First-principles data

wurtzite AlN (P63mc), Sc-on-Al substitution next to interstitial H (Sc(Al)–H(i)), Cs-symmetric defect, net charge +1
functional: RPBE at r2SCAN's lattice
length of the defect's H-N bond: 1.038 Å
d(H···N) from the defect H to the closest acceptor it faces: 2.132 Å